{"formula": "bare Cu(111) slab", "case": "reaction Co(CO)3(NO) → Co(CO)2(NO)* + CO* at a full inhibitor layer of aniline (bound by aniline → C6H6N* + ½ H2; 5.4 per nm²), 1.48 nm² periodic slab, gas held at 10 Pa", "xc": "transition-state theory on optB88-vdW//r²SCAN+rVV10", "remark": "not checked against measurements; a surface atom is drawn up, over an unknown barrier; an unconfirmed saddle; the product can fall back, so it assumes a further step that takes 1 s; with estimated vibrations", "log10 of the net turnover frequency in s⁻¹ at 150 °C, neglecting competing reactions": -33.8, "log10 of the net turnover frequency in s⁻¹ at 250 °C, neglecting competing reactions": -29.8, "log10 of the net turnover frequency in s⁻¹ at 350 °C, neglecting competing reactions": -27.1}
{"formula": "bare W(110) slab", "case": "reaction AlEt3 → C6H14Al* + H* (by C-H scission; AlEt3 = triethylaluminium) at a full inhibitor layer of aniline (bound by aniline → C6H6N* + ½ H2; 2.7 per nm²), 1.48 nm² periodic slab, gas held at 10 Pa", "xc": "transition-state theory on rev-vdW-DF2//r²SCAN+rVV10", "remark": "not checked against measurements; an unconfirmed saddle; assumes that the H is carried off; the inhibitors move aside, over an unknown barrier; with estimated vibrations", "log10 of the net turnover frequency in s⁻¹ at 150 °C, neglecting competing reactions": -7.6, "log10 of the net turnover frequency in s⁻¹ at 250 °C, neglecting competing reactions": -6.8, "log10 of the net turnover frequency in s⁻¹ at 350 °C, neglecting competing reactions": -6.2}
{"formula": "bare Ru(0001) slab", "case": "reaction Ru(tmm)(CO)3 → C7H5O3Ru* + H* (by C-H scission; Ru(tmm)(CO)3 = tricarbonyl(trimethylenemethane)ruthenium) at a full inhibitor layer of diethyl disulfide (bound by Et2S2 → 2 C2H5S*; 2.5 per nm²), 1.57 nm² periodic slab, gas held at 10 Pa", "xc": "transition-state theory on rev-vdW-DF2//r²SCAN+rVV10", "remark": "not checked against measurements; an unconfirmed saddle; assumes that the H is carried off; the inhibitors move aside, over an unknown barrier; with estimated vibrations", "log10 of the net turnover frequency in s⁻¹ at 150 °C, neglecting competing reactions": -9.8, "log10 of the net turnover frequency in s⁻¹ at 250 °C, neglecting competing reactions": -8.2, "log10 of the net turnover frequency in s⁻¹ at 350 °C, neglecting competing reactions": -7.0}
{"formula": "amorphous HfO₂ film surface with an areal OH density of 6.7/nm²", "case": "reaction O-H* + Ru(acac)3 → O-Ru(acac)2* + Hacac (Ru(acac)3 = tris(acetylacetonato)ruthenium), 2.39 nm² periodic slab, gas held at 10 Pa", "xc": "transition-state theory on HSE06-D3(BJ)//r²SCAN+rVV10", "remark": "r2SCAN+rVV10 missed its lab check on sticking probabilities; one patch of a glass that a learned potential made", "log10 of the net turnover frequency in s⁻¹ at 150 °C, neglecting competing reactions": -5.2, "log10 of the net turnover frequency in s⁻¹ at 250 °C, neglecting competing reactions": -2.0, "log10 of the net turnover frequency in s⁻¹ at 350 °C, neglecting competing reactions": -2.1, "log10 of the net turnover frequency in s⁻¹ at 450 °C, neglecting competing reactions": -2.4}
{"formula": "clean TiN(100)", "case": "reaction RuCpEt(CO)2 → Ru(C5H5)Et(CO)* + CO* (RuCpEt(CO)2 = dicarbonyl(cyclopentadienyl)(ethyl)ruthenium) at a full inhibitor layer of bis(dimethylamino)dimethylsilane (bound by SiMe2(NMe2)2 → SiC4H12N* + C2H6N*; 1.1 per nm²), less one molecule per cell,, 1.78 nm² periodic slab, gas held at 10 Pa", "xc": "transition-state theory on r²SCAN+rVV10", "remark": "not checked against measurements; an unconfirmed saddle; other bonds change too; the product can fall back, so it assumes a further step that takes 1 s; with estimated vibrations", "log10 of the net turnover frequency in s⁻¹ at 150 °C, neglecting competing reactions": -3.9, "log10 of the net turnover frequency in s⁻¹ at 250 °C, neglecting competing reactions": -6.2, "log10 of the net turnover frequency in s⁻¹ at 350 °C, neglecting competing reactions": -7.8}
{"formula": "methylated amorphous SiO2 (a model of SiOCH), with 2.8 Si-CH3 and 1.4 OH per nm², carrying the product of O-H* + Ru(dmpd)2 → O-Ru(dmpd)* + Hdmpd", "case": "reaction Ru(dmpd)* + H2 → RuH* + Hdmpd, 1.45 nm² periodic slab, gas held at 10 Pa", "xc": "transition-state theory on optB88-vdW//r²SCAN+rVV10", "remark": "not checked against measurements; a spin crossing wasn't calculated; one patch of a glass that a learned potential made; the precursor's own reaction is doubtful; the product can fall back, so it assumes a further step that takes 1 s; the slab may have a lower form", "log10 of the net turnover frequency in s⁻¹ at 150 °C, neglecting competing reactions": -8.3, "log10 of the net turnover frequency in s⁻¹ at 250 °C, neglecting competing reactions": -8.8, "log10 of the net turnover frequency in s⁻¹ at 350 °C, neglecting competing reactions": -9.2, "log10 of the net turnover frequency in s⁻¹ at 450 °C, neglecting competing reactions": -9.5}